pristine Cu(111), surface Cu atom (bonded to 9 Cu, and to S of the adsorbate; 0.1 Å above the adsorbate-free surface's top heavy atom; one of 3 alike) beside reacted COS (split into CO (on Cu) and S (on Cu)), coverage 1.14 per nm² by r2SCAN+rVV10 (remark: other products may be lower) → shortest Cu–Cu bond length 2.48 Å, longest Cu–Cu bond length 2.64 Å, Cu–S(ads) bond length 2.21 Å